CoMn2V3(PO4)6 (space group P1) / r2SCAN+U / largest magnetic moment from the spin density integrated over an atomic sphere: 4.35 Bohr magnetons
orthorhombic Br$_{3}$FeTl (space group Pnma) / r2SCAN+U+rVV10 / largest magnetic moment from the spin density integrated over an atomic sphere: 3.61 Bohr magnetons / splitting between spin-up and spin-down bands averaged over the top 1 eV of filled states: 0.006 eV / average spin splitting within 1 eV above the conduction band minimum: 0.002 eV / energy change from the most favourable altermagnetic order to the most favourable competing order: 0.2 meV per magnetic atom